Simulation summary

r2SCAN+D4 gives Hf2SiAsTe2 (P-4m2) a heat of formation of -0.84 eV atom⁻¹.
HSE06+D3 predicts that tetragonal TmOBr (P4/nmm) has a heat of formation of -3.21 eV atom⁻¹.
r2SCANh gives orthorhombic barium calcium titanium oxide (BaCa7Ti16O40) (Fmm2) a heat of formation of -3.41 eV atom⁻¹.
r2SCAN+U predicts that triclinic sodium manganese oxide (NaMn2O4) (P-1) has a heat of formation of -1.98 eV atom⁻¹.
r2SCANh gives Rh2O3(II)-type Ga2O3 a heat of formation of -2.03 eV atom⁻¹. Experimentally, Ga2O3 (C2/m) has a formation enthalpy of -1089 kJ/mol (298.15 K).
r2SCAN+rVV10 gives FeAsTe (P21/c) a heat of formation of -0.15 eV atom⁻¹.
HSE06+D3 gives orthorhombic Ga3SiCN3 (Pmn21) a heat of formation of -0.59 eV atom⁻¹.
r2SCAN+U gives rhodonite (MnSiO3) (P-1) a heat of formation of -2.71 eV atom⁻¹. When it is measured, the formation enthalpy is -1320.9 kJ/mol (298 K).
r2SCAN+rVV10 predicts that In4Se3S2 (P3m1) has a heat of formation of -0.69 eV atom⁻¹.
r2SCAN+rVV10 predicts that monoclinic yttrium bismuth sulfide (Y3BiS6) (P21/m) has a heat of formation of -1.91 eV atom⁻¹.
r2SCAN predicts that monoclinic Al6C3N2 (C2/m) has a heat of formation of -0.67 eV atom⁻¹.
r2SCAN+rVV10 gives orthorhombic Hg4TeSe3 (Pmm2) a heat of formation of -0.21 eV atom⁻¹.
r2SCAN predicts that rhombohedral bismuth gallium telluride (BiGaTe2) (R3m) has a heat of formation of -0.16 eV atom⁻¹.
r2SCAN predicts that monoclinic Ni-Pd-Ga compound NiPdGa (C2/m) has a heat of formation of -0.41 eV atom⁻¹.
r2SCAN+rVV10 gives monoclinic SnXe7I8F56 (C2/m) a heat of formation of -1.48 eV atom⁻¹.
r2SCAN predicts that tetragonal hafnium zirconium titanium phosphide (HfZrTi2P2) (I4mm) has a heat of formation of -1.24 eV atom⁻¹.
r2SCAN gives ZnAl2O4 spinel a heat of formation of -2.90 eV atom⁻¹. Experimentally, ZnAl2O4 (Fd-3m) has a formation enthalpy of -2067 kJ/mol (cubic).
r2SCANh predicts that triclinic Fe2GeO5 (P-1) has a heat of formation of -1.80 eV atom⁻¹.
r2SCAN+U+rVV10 gives triclinic sodium lithium nickel oxide (Na2LiNi3O6) (P-1) a heat of formation of -1.38 eV atom⁻¹.
r2SCAN gives tetragonal tantalum niobium carbide (Ta4NbC4) (I4/m) a heat of formation of -0.70 eV atom⁻¹.
HSE06+D3 gives 1T-HfS2 (P-3m1) a heat of formation of -1.77 eV atom⁻¹.
r2SCAN gives trigonal bismuth titanium oxide (BiTi2O6) (P-31m) a heat of formation of -2.37 eV atom⁻¹.
r2SCAN predicts that hexagonal Sm-Ru-Os compound Sm2RuOs3 (P63/mmc) has a heat of formation of -0.25 eV atom⁻¹.
PBEsol predicts that rhombohedral calcium rhodium antimonide (Ca2Rh3Sb) (R-3m) has a heat of formation of -0.62 eV atom⁻¹.